Calculated properties

[r²SCAN on r²SCAN+rVV10 geometries] unsupported (-101) nanosheet comprising 8 cationic layers of m-HfO2 (P21/c), 2x1 slab supercell without adsorbates (remark: not checked against measurements): surface energy (mean of both faces) = 1.6 J/m², energy relative to the bulk monoclinic (P21/c) phase = 437.3 meV per cation, magnitude of the difference between its faces' vacuum levels = 0.00 eV
[r²SCAN on r²SCAN+rVV10 geometries] unsupported (111) nanosheet comprising 3 cationic layers of m-Hf0.5Zr0.5O2 (P21/c), interleaved Hf and Zr planes, top and bottom surfaces each with 4 H2O adsorbed per 49 Å² cell (remark: the same calculation in r2SCAN+rVV10 missed its lab check): surface energy (mean of both faces, relative to the crystal and free H2O at 0 K) = -0.2 J/m², energy change from the bare film (per H2O taken up, negative if favorable) = -1.216 eV
[LDA on r²SCAN+rVV10 geometries] t-ZrO2 (101) slab in vacuum (P42/nmc, 5 cation layers), hkl in the 3.6 × 3.6 × 5.2 Å cell setting, 2 H2O/45 Å² adsorbed on each face (remark: the same calculation in r2SCAN+rVV10 missed its lab check): surface energy (mean of both faces, relative to the crystal and free H2O at 0 K) = 0.3 J/m², energy change from the bare film (per H2O taken up, negative if favorable) = -1.554 eV